* Zn3SeTe2 (P3m1): PET-OMAD-S (machine-learned potential) bulk modulus B0 53 GPa